{"compound": "ordered TiSi0.5Ge0.5", "space_group": "P2/m", "method": "PBE", "remark": "without LO-TO splitting", "highest zone-center phonon [cm⁻¹]": 336}